First-principles data

- a-InGaZnO₄ (low density, 5.24 g/cc), Ga atom (bonded to 4 O; 3.26 Å from the defect) at interstitial H (charge -1; as a hydroxyl; nearest metals Ga at 2.6 Å, In at 2.7 Å, In at 2.7 Å, In at 2.9 Å and Zn at 3.0 Å): HSE06 on r2SCAN geometries (remark: such values missed their lab check; a learned potential made the glass; metals trap two of the electrons, and in HSE06 such forms are almost never as stable as charge +1; includes a lasting rearrangement of the glass) ⁷¹Ga C_Q 13.8 MHz